OH-terminated β-Ga2O3(010) with 5.8 terminal and 5.8 bridging hydroxyls per nm², surface Ga atom (bonded to 5 O, and to Br of the adsorbate; 1.7 Å below the adsorbate-free surface's top heavy atom) beside reacted HBr (split into Br (on Ga) and H (on O)), surface coverage 0.73 nm⁻² | PBEsol ΔSCF on r2SCAN+rVV10 geometries (remark: its lab check passed, but had no case like this; its calibration, in a metal, may not carry over; other products may be lower) | Ga 2p3/2 core ionization energy (relative to the vacuum level of the surface with no adsorbate, calibrated using one experimental peak): 1122.25 eV